Simulation summary

## (001) K2NiF4-type RuBa2O4 surface in I4/mmm, #139, thickness t = 6.7 Å
DFT-LDA results
work function: 2.30 eV

## InP, (10-10) surface slab, approximately 10 Å thick, with Sb on the outermost P sites
RPBE results
work function: 4.74 eV

## (10-11) anti-CdI2-type Ti2O surface in P-3m1, #164, thickness t = 11.4 Å
r2SCAN meta-GGA results
work function: 3.48 eV

## (110) rock-salt NbC surface in Fm-3m, #225, thickness t = 14.3 Å
DFT-LDA results
work function: 4.22 eV
measured: NbC (Fm-3m): work function = 4.02 eV (298 K)